Calculated properties

LaLu2In3 (P4/mmm) by PET-OMat-S (machine-learned potential) → elastic constant C11 51.95 GPa, elastic constant C12 57.69 GPa, elastic constant C13 49.13 GPa, elastic constant C33 69.45 GPa, elastic constant C44 43.11 GPa
ZnNb2Sc (P4/mmm, No. 123) by GGA-PBEsol (remark: doubtful: the cell is unstable against strain in DFT) → elastic constant C11 133.2 GPa, elastic constant C12 153.6 GPa, elastic constant C13 105.8 GPa, elastic constant C33 146.2 GPa, elastic constant C44 70.26 GPa
Pb5S4Te (P3m1, No. 156) by MACE-MPA-0 (machine-learned potential) → elastic constant C11 34.88 GPa, elastic constant C12 38.68 GPa, elastic constant C13 17.94 GPa, elastic constant C33 43.62 GPa, elastic constant C44 7.48 GPa
AlKSe2 (I-42d, No. 122) by PET-OMAD-S (machine-learned potential) → elastic constant C11 65.92 GPa, elastic constant C12 23.00 GPa, elastic constant C13 19.49 GPa, elastic constant C33 21.35 GPa, elastic constant C44 13.91 GPa, highest zone-centre vibration of the computed cell 373.2 cm⁻¹
Ga3ZnY (I4mm, No. 107) by PET-OMAD-S (machine-learned potential) → elastic constant C11 82.16 GPa, elastic constant C12 86.38 GPa, elastic constant C13 52.51 GPa, elastic constant C33 129.9 GPa, elastic constant C44 -9.35 GPa
MgSrBr2 (R-3m, No. 166) by MACE-MPA-0 (machine-learned potential) → elastic constant C11 9.59 GPa, elastic constant C12 2.46 GPa, elastic constant C13 0.34 GPa, elastic constant C33 7.08 GPa, elastic constant C44 0.25 GPa
AuLiSi2 (P-6m2, No. 187) by SOGGA (remark: doubtful: the cell is unstable against strain in DFT) → elastic constant C11 2.95 GPa, elastic constant C12 9.39 GPa, elastic constant C13 2.43 GPa, elastic constant C33 318.6 GPa, elastic constant C44 -7.96 GPa
SnHgMg2 (Fm-3m, No. 225) by BLYP → elastic constant C11 54.24 GPa, elastic constant C12 12.24 GPa, elastic constant C44 -5.13 GPa